Crystal, System, Theory, Remark, Result
gaseous PtO(OH), name: hydroxooxoplatinum, ωB97M-V//ωB97X-D3(BJ), spin-contaminated, change in the cation's energy on relaxing from the neutral's geometry -0.21 eV
gaseous AlH2I, name: dihydridoiodoaluminium, ωB97M-V//ωB97X-D3(BJ), -, change in the cation's energy on relaxing from the neutral's geometry -0.28 eV; change in the anion's energy on relaxing from the neutral's geometry -0.50 eV
gaseous TiHF2, name: difluorohydridotitanium, ωB97M-V//ωB97X-D3(BJ), -, change in the cation's energy on relaxing from the neutral's geometry -0.47 eV; change in the anion's energy on relaxing from the neutral's geometry -0.23 eV
gaseous BH2(NH3), name: amminedihydridoboron, ωB97M-V//ωB97X-D3(BJ), -, change in the cation's energy on relaxing from the neutral's geometry -0.53 eV
gaseous MoF5(SMe), name: pentafluoro(methanethiolato)molybdenum, ωB97M-V//ωB97X-D3(BJ), -, change in the cation's energy on relaxing from the neutral's geometry -0.95 eV; change in the anion's energy on relaxing from the neutral's geometry -0.75 eV
gaseous MgH(OiPr), name: hydrido(isopropoxo)magnesium, ωB97M-V//ωB97X-D3(BJ), -, change in the cation's energy on relaxing from the neutral's geometry -0.43 eV
gaseous PF2Br, name: bromodifluorophosphine, ωB97M-V//ωB97X-D3(BJ), -, change in the cation's energy on relaxing from the neutral's geometry -0.51 eV
gaseous Ru(CO)3(OH2), name: aquatricarbonylruthenium, ωB97M-V//ωB97X-D3(BJ), -, change in the cation's energy on relaxing from the neutral's geometry -0.97 eV; change in the anion's energy on relaxing from the neutral's geometry (the anion is in loosely held pieces) -0.62 eV
gaseous FSO3H, name: fluorosulfonic acid, ωB97M-V//ωB97X-D3(BJ), -, change in the cation's energy on relaxing from the neutral's geometry -0.72 eV
gaseous CH2OMe, name: methoxymethyl radical, ωB97M-V//ωB97X-D3(BJ), -, change in the cation's energy on relaxing from the neutral's geometry -0.75 eV
gaseous BH(NHMe)2, name: bis(methylamino)borane, ωB97M-V//ωB97X-D3(BJ), -, change in the cation's energy on relaxing from the neutral's geometry -0.20 eV
gaseous OsS3, name: osmium trisulfide, ωB97M-V//ωB97X-D3(BJ), -, change in the cation's energy on relaxing from the neutral's geometry -0.19 eV; change in the anion's energy on relaxing from the neutral's geometry -0.14 eV
gaseous SiMe2I2, name: diiododimethylsilane, ωB97M-V//ωB97X-D3(BJ), -, change in the cation's energy on relaxing from the neutral's geometry (the cation is rearranged) -0.55 eV
gaseous SnF4(NHMe2), name: (dimethylamine)tetrafluorotin, ωB97M-V//ωB97X-D3(BJ), -, change in the cation's energy on relaxing from the neutral's geometry (the cation is in loosely held pieces) -2.45 eV; change in the anion's energy on relaxing from the neutral's geometry -1.32 eV
gaseous C6H5F, name: fluorobenzene, ωB97M-V//ωB97X-D3(BJ), -, change in the cation's energy on relaxing from the neutral's geometry -0.23 eV
gaseous MoO2Cl2(SMe2), name: dichloro(dimethyl sulfide)dioxomolybdenum, ωB97M-V//ωB97X-D3(BJ), -, change in the cation's energy on relaxing from the neutral's geometry (the cation is rearranged) -1.85 eV; change in the anion's energy on relaxing from the neutral's geometry -0.51 eV
gaseous Mg(SiH3)2, name: bis(silyl)magnesium, ωB97M-V//ωB97X-D3(BJ), -, change in the cation's energy on relaxing from the neutral's geometry -0.50 eV; change in the anion's energy on relaxing from the neutral's geometry -0.62 eV
gaseous Zr(allyl)Cl3, name: (allyl)trichlorozirconium, ωB97M-V//ωB97X-D3(BJ), -, change in the cation's energy on relaxing from the neutral's geometry -0.63 eV; change in the anion's energy on relaxing from the neutral's geometry -0.55 eV
gaseous Si(NEt2)(OMe)3, name: (diethylamino)trimethoxysilane, ωB97M-V//ωB97X-D3(BJ), -, change in the cation's energy on relaxing from the neutral's geometry -0.70 eV
gaseous InCl(OtBu), name: (tert-butoxo)chloroindium, ωB97M-V//ωB97X-D3(BJ), the ion is at best metastable, change in the cation's energy on relaxing from the neutral's geometry -1.00 eV
gaseous MoCpH(CO)2, name: dicarbonyl(cyclopentadienyl)hydridomolybdenum, ωB97M-V//ωB97X-D3(BJ), a ground state's spin is unsure, change in the cation's energy on relaxing from the neutral's geometry -0.35 eV; change in the anion's energy on relaxing from the neutral's geometry -0.41 eV
gaseous IrHCl, name: chlorohydridoiridium, ωB97M-V//ωB97X-D3(BJ), -, change in the cation's energy on relaxing from the neutral's geometry -0.14 eV
gaseous HfCl3(NHMe), name: trichloro(methylamido)hafnium, ωB97M-V//ωB97X-D3(BJ), -, change in the cation's energy on relaxing from the neutral's geometry -0.60 eV; change in the anion's energy on relaxing from the neutral's geometry -0.64 eV
gaseous IrCl3Br, name: bromotrichloroiridium, ωB97M-V//ωB97X-D3(BJ), a ground state's spin is unsure, change in the cation's energy on relaxing from the neutral's geometry -1.08 eV; change in the anion's energy on relaxing from the neutral's geometry -0.18 eV
gaseous S2F10, name: disulfur decafluoride, ωB97M-V//ωB97X-D3(BJ), -, change in the cation's energy on relaxing from the neutral's geometry -1.94 eV; change in the anion's energy on relaxing from the neutral's geometry -1.76 eV
gaseous InCl3(OMe2), name: trichloro(dimethyl ether)indium, ωB97M-V//ωB97X-D3(BJ), -, change in the cation's energy on relaxing from the neutral's geometry -1.07 eV; change in the anion's energy on relaxing from the neutral's geometry -1.37 eV
gaseous SiMe3(CH2tBu), name: trimethyl(neopentyl)silane, ωB97M-V//ωB97X-D3(BJ), -, change in the cation's energy on relaxing from the neutral's geometry -0.95 eV
gaseous ZrS2, name: zirconium disulfide, ωB97M-V//ωB97X-D3(BJ), -, change in the cation's energy on relaxing from the neutral's geometry -0.31 eV; change in the anion's energy on relaxing from the neutral's geometry -0.12 eV
gaseous SnH3(OiPr), name: trihydrido(isopropoxo)tin, ωB97M-V//ωB97X-D3(BJ), -, change in the cation's energy on relaxing from the neutral's geometry -0.58 eV
gaseous AlMe3(NCMe), name: (acetonitrile)trimethylaluminium, ωB97M-V//ωB97X-D3(BJ), -, change in the cation's energy on relaxing from the neutral's geometry -0.95 eV
gaseous SnMeBr, name: bromo(methyl)tin, ωB97M-V//ωB97X-D3(BJ), -, change in the cation's energy on relaxing from the neutral's geometry -0.27 eV; change in the anion's energy on relaxing from the neutral's geometry -0.16 eV
gaseous CuCp(CO), name: carbonyl(cyclopentadienyl)copper, ωB97M-V//ωB97X-D3(BJ), -, change in the cation's energy on relaxing from the neutral's geometry -0.16 eV